| compound | symmetry | case | functional | remark | result |
|---|---|---|---|---|---|
| non-crystalline InGaZnO4 formed by cooling at 270 kelvin per picosecond | - | Ga atom (bonded to 4 O; 3.51 Å from the defect) at interstitial H (charge -1; as H on metal; nearest metals Zn at 1.7 Å, In at 1.8 Å, Ga at 3.0 Å, Zn at 3.0 Å and Ga at 3.5 Å) | HSE06 on r2SCAN geometries | such values missed their lab check; a learned potential made the glass; usually not the lowest form at this charge | ⁷¹Ga quadrupole coupling constant (C_Q) -23.4 MHz |
| Al1 Ir1 | No. 221 | freestanding 1.06 nm (110) film, thickness: 5 atomic layers, top-side adsorbate: ordered F at 7.9 atoms/nm², temperature: 300 K, transport direction: [001] | DFT (r2SCAN) | not checked against measurements | G_ball/W 9.21 G₀/nm; ballistic electrical conductance divided by cross-section area 0.674 ×10¹⁵ S/m²; ballistic conductance per area normalized to the bulk value 2.09; σ/σ_bulk (same constant τ) 1.98; ballistic conductance normalized to the clean-film value in the same crystallographic direction 0.852 |
| CHF3 on O-terminated TiN(111), with a full O layer occupying the next N layer's sites | - | associative (non-dissociative) adsorption at 1.08 nm⁻² | r2SCAN+rVV10 | an idealized termination | adsorption-induced deformation energy of the surface 0.00 eV; adsorbate strain energy (distortion/interaction analysis) 0.00 eV; interaction energy (E_int) of the distorted fragments, adsorbate and surface -0.23 eV; change in nonlocal dispersion energy on adsorption -0.16 eV; change in zero-point energy upon adsorption 0.01 eV; highest harmonic wavenumber of the adsorbate 3107 cm⁻¹ |
| amorphous silicon oxycarbide with 9% C and no H (modelled as Si42C10O64) | - | one Xe atom | r2SCAN on r2SCAN+rVV10 geometries | not checked against measurements; the glass is a bond-switching model | E_sol (most stable site, vs. free gas, < 0 if bound, median of 5 cells) -0.07 eV |
| a-In–Ga–Zn–O with cation ratio In:Ga:Zn = 1:3:2 | - | Ga atom (bonded to 4 O; 2.91 Å from the defect) at interstitial H (charge +1; as a hydroxyl; nearest metals Ga at 2.5 Å, In at 2.6 Å, Zn at 2.7 Å, Ga at 2.9 Å and Ga at 3.3 Å) | HSE06 on r2SCAN geometries | such values missed their lab check; a learned potential made the glass | ⁷¹Ga quadrupole coupling constant (C_Q) 11.4 MHz |
| bare amorphous HfO2 | - | reaction HfCl4 → HfCl3* + Cl* (dissociative adsorption), 1.19 nm² cell | rev-vdW-DF2//r2SCAN+rVV10 | r2SCAN+rVV10 missed its lab check on barriers; a lower path may exist; one patch of a glass that a learned potential made | reaction barrier with respect to the adsorbed initial state 0.48 eV; energy of the transition state with respect to the infinitely separated reactants -1.90 eV; Ea,rev 0.30 eV |
| reaction cymene* → cyclo[C(CH(CH2)(CH3))CHCHC(CH3)CHCH]* + H* on Ru(10-15) | - | cymene: p-cymene | r2SCAN+rVV10//rev-vdW-DF2 | not checked against measurements | energy of reaction with all species adsorbed separately -0.42 eV |
| polar orthorhombic (Pca21) HfO2 with Al on 6.25% of the cation sites, Ti on 3.12% of the cation sites and compensating vacancies on 1.56% of the O sites | - | stress-free, one quasi-random Hf29Al2TiO63 cell | DFT (PBEsol) | - | ⟨ε^S⟩, static relative permittivity 24.8; static dielectric constant along the long a axis at fixed strain 20.3; static dielectric tensor component ε22 at constant strain 26.2; clamped static relative permittivity along the polar axis c 28.1 |
| an isolated pair of neutral Ca and Sc atoms | - | lowest electronic state found, spin-unrestricted | scalar-relativistic Hartree-Fock | unlike r2SCAN's | difference between the numbers of majority- and minority-spin electrons at 0.4 Å 3; difference between the numbers of majority- and minority-spin electrons at 1.8 Å 1; difference between the numbers of majority- and minority-spin electrons at 2 Å 1; difference between the numbers of majority- and minority-spin electrons at 2.2 Å 1; difference between the numbers of majority- and minority-spin electrons at 2.4 Å 1 |
| CH3O-covered Al-terminated θ-CuAl2(001) | - | lateral cell area: 1.46 nm² | rev-vdW-DF2 | - | eΦ at an adsorbate coverage of 0.7 per nm² 3.70 eV; adsorbate Bader charge, averaged over the adlayer, at 0.7 adsorbates/nm² -0.97 e; eΦ at an adsorbate coverage of 2.7 per nm² 2.79 eV; adsorbate Bader charge, averaged over the adlayer, at 2.7 adsorbates/nm² -0.99 e |
| nickel monoaluminide | No. 221 | (6 -1 1) facet, unreconstructed, vicinal to Al-ended (100), third lowest-energy edge termination in PBEsol at midway chemical potentials, whose least coordinated atom is Al with 4 neighbours, with 1 more Al atom per period than the crystal and its terraces would have | DFT (PBEsol) | not checked against measurements | vacuum work function 4.19 eV |
| a free-standing (001) film of 6 cation layers cut from monoclinic (P21/c) Hf0.5Zr0.5O2 | - | Hf and Zr in alternate planes, bare | r2SCAN+rVV10 | not checked against measurements | avg. O bond length (O CN = 2, lower-E_vac side) 2.03 Å; average Bader charge of O bonded to 2 cations at the surface with the lower vacuum level -1.27 e; avg. O bond length (O CN = 3, lower-E_vac side) 2.05 Å; average Bader charge of O bonded to 3 cations at the surface with the lower vacuum level -1.28 e; avg. O bond length (O CN = 4, lower-E_vac side) 2.25 Å; average Bader charge of O bonded to 4 cations at the surface with the lower vacuum level -1.37 e |
| reaction CH3C(N)NC(CH2)O* + O* → CH3C(N)NC(CH)O* + OH* on the Cu(111) surface | - | - | RPBE//rev-vdW-DF2 | not checked against measurements | energy of reaction with all species adsorbed separately 0.25 eV |
| gas-phase reaction SiH2F2 → SiHF + HF | - | - | RPBE//PBE0-D3(BJ) | not checked against measurements | ΔH_298K of reaction 308.7 kJ mol⁻¹ |
| Ir(111)-(2×2)-O (θ = 1/4, fcc sites) | - | surface Ir atom (bonded to 9 Ir, and to Al of the adsorbate; 1.2 Å below the adsorbate-free surface's top heavy atom) beside reacted AlHMe2 (split into CH3Al (on Ir and O), H (on Ir) and CH3 (on O)), adsorbed at a surface density of 0.98 × 10¹⁴ per cm² | PBEsol ΔSCF on r2SCAN+rVV10 geometries | its lab check passed, but had no case like this; other products may be lower | EB(Ir 4f7/2) (EF = 0, calibrated to one experimental line) 60.40 eV; iridium 4f7/2 core-electron binding energy shift (ΔCEBE) from the same level in the substrate -0.41 eV |
| (OH + H)/Si0.5Ge0.5(100) (one Si–OH and one Ge–H per dimer, alternate sides of the row) | - | etch step (*Ge)2(*GeH)Si(OH) + HF(g) + HF(g) → (*Ge)2(*GeH)SiF + HF(g) + H2O(g) (HF replacing OH, with a second HF as the proton's relay), at the Si atom initially bonded to one O (1.66 Å) and three Ge (2.39, 2.39, 2.46 Å), 1.66 Å bond cleaved, 1.22 nm² surface cell | r2SCAN+rVV10 | its k-points omit Γ, so the gap may be too wide; one random arrangement of the alloy | computed electronic gap of the starting thin slab model, counting surface states 1.49 eV; computed band gap of the thin slab at the transition state, including surface states 1.51 eV; computed electronic band gap of the thin slab model at the end of the step, including surface states, with any evolved gas removed 1.50 eV |